1. Si(110):H (1 H per top Si) + 3.2 HCl/nm², recoil ejection of SiHCl2 from the surface, SiHCl2 with 1 Si-Si bond to the surface given a translational kick straight out along the normal, its Si starting 1.43 Å under the highest atom, in a 1.25 nm² cell at 0 K: r²SCAN (remark: Bader's method divides the host's own bonds unreliably) Bader charge on the kicked Si atom before the kick 1.87 e, avg. Bader charge (bonded Si neighbors, pre-kick) 0.70 e